DFT results

Sc7Ti2TaN10 [P-1]
functional: r2SCAN
net magnetization: 0.0 μB per atom

trigonal NaGa3SnP4 [No. 156], temperature: 300
functional: HSE06
largest principal value of the lattice thermal conductivity tensor at room temperature (HSE06, phonon BTE): 10.65 W m-1 K-1
direction-averaged LTC in the isotopically pure limit at room temperature (phonon BTE at the HSE06 level): 7.89 W m-1 K-1
τ_4ph⁻¹/τ_tot⁻¹ for heat-carrying phonons at room temperature (HSE06, Boltzmann equation): 18.3 %
Λ50 at room temperature (phonon BTE, HSE06): 39.2 nm
HSE06 lattice thermal conductivity in the a direction at room temperature from the phonon BTE: 10.65 W m-1 K-1
lattice thermal conductivity κb at room temperature from HSE06 BTE calculations: 10.65 W m-1 K-1

monoclinic SnGeTe2 [No. 8]
functional: r2SCAN
E_form: -0.1 eV per atom

rhombohedral SrCd3O4 [No. 167]
functional: PBE0
E_form: -1.4 eV per atom

orthorhombic Si2P2S [No. 36]
functional: r2SCAN+rVV10
theoretical minimum direct energy gap: 1.84 eV

monoclinic Na2W2O7 [No. 4]
functional: r2SCAN
bulk modulus K: 68 GPa

rhombohedral Zn2SeS [No. 160]
functional: HSE06
theoretical band gap Eg: 2.7 eV

Zr4Nb4Ni [Cmcm]
functional: r2SCAN
net magnetization: 0.0 μB per atom

ZrNb3O [P4/nmm], spin-orbit: if heavy
functional: linear response in r2SCAN
electron-phonon coupling constant λ: 0.93

As2Te2Se [P21/c], temperature: 600, bands: hse06, carriers: electrons, doping: 19
functional: strained cells' stresses (r2SCAN+D4)
longitudinal elastic stiffness given to AMSET: 34 GPa

orthorhombic Rb2CuVO4 [No. 31], (110) facet
functional: r2SCAN
IP: 3.9 eV

TbAl2Ge2 [P-3m1]
functional: r2SCAN
bulk modulus K: 80 GPa

Cs3InSb2 [C2/m]
functional: HSE06
theoretical minimum direct energy gap: 1.40 eV
theoretical band gap including spin-orbit coupling: 1.21 eV

tetragonal InAlTe2 [No. 122]
functional: HSE06+D3
theoretical band gap Eg: 1.6 eV

Mn3FeNi6 [P4/mmm]
functional: r2SCAN
E_form: -0.2 eV per atom

tetragonal CdZnSb3As [No. 76], temperature: 600, bands: hse06, carriers: electrons, doping: 19
functional: perturbation theory (r2SCAN)
ε∞ used in AMSET: 12.8